Calculated properties

With HSE06, we obtain for Sc6AlN7 in C2/m a unit-cell edge length a of 9.900 angstrom, a lattice constant b of 4.454 angstrom, a lattice parameter c of 7.002 angstrom, a density of 4.290 g/cc, an average distance from each atom to its closest neighbor of 2.177 angstrom and a conventional unit cell angle β of 98.15 degrees.
With HISS, we obtain for Ca<sub>2</sub>PtPdSn<sub>4</sub> in Amm2, No. 38 a N(E) within ~0.4 eV of E<sub>F</sub> of 0.264 states/eV per atom.
With r2SCAN, we obtain for Ti<sub>5</sub>SiCN<sub>3</sub> in Imm2, No. 44 a cell volume per atom of 10.9 Å^3/atom.
Calculations on Sr<sub>Yb</sub> in MgZn2-type YbOs<sub>2</sub> (1 out of 12) with r2SCAN yield a substitutional energy of 1.95 eV.